{"formula": "ordered Mg0.5Zn0.5O", "sg": "P3m1", "xc": "r2SCAN meta-GGA", "remark": "doubtful", "hole mass (harmonic mean over directions) [m_e]": 0.857}
{"formula": "H1 Li1 O1", "sg": "Pmc21", "xc": "r2SCAN meta-GGA", "remark": "doubtful", "hole mass (harmonic mean over directions) [m_e]": 2.052}
{"formula": "O4 Sb1 Sc1", "sg": "I-4", "xc": "r2SCAN meta-GGA", "remark": "doubtful", "hole mass (harmonic mean over directions) [m_e]": 4.229}
{"formula": "MgSnO3 (magnesium tin oxide)", "sg": "Pm-3m", "xc": "GLLB-SC", "remark": "doubtful", "hole mass (harmonic mean over directions) [m_e]": 1.450}
{"formula": "Cl2 F3 Li5", "sg": "R-3m", "case": "under 6 GPa pressure", "xc": "rev-vdW-DF2", "hole mass (harmonic mean over directions) [m_e]": 0.800}
{"formula": "LaYSc2O6 (lanthanum yttrium scandium oxide)", "sg": "P-3m1", "xc": "DFT (PBE)", "hole mass (harmonic mean over directions) [m_e]": 1.653}
{"formula": "Ba2ZrSnO6 (barium zirconium tin oxide)", "sg": "P4/mmm", "case": "under biaxial strain of +3.6% in the (110) plane, other dimensions fixed", "xc": "LAK", "remark": "doubtful", "hole mass (harmonic mean over directions) [m_e]": 1.374}
{"formula": "Ge2 O8 Pb1 Si1", "sg": "Cmmm", "xc": "DFT (PBE)", "hole mass (harmonic mean over directions) [m_e]": 1.555}
{"formula": "beta-PbO", "sg": "Pbcm", "xc": "PBE+D3(BJ)", "hole mass (harmonic mean over directions) [m_e]": 2.092}
{"formula": "B1 N2 Sc1", "sg": "Pmn21", "xc": "DFT-LDA", "hole mass (harmonic mean over directions) [m_e]": 0.480}
{"formula": "Al1 B2 N3", "sg": "R32", "xc": "r2SCAN+rVV10", "hole mass (harmonic mean over directions) [m_e]": 0.924}
{"formula": "trigonal Se", "measured": "hole mass 1.4 m_e (trigonal, density-of-states)", "xc": "rev-vdW-DF2", "hole mass (harmonic mean over directions) [m_e]": 0.249}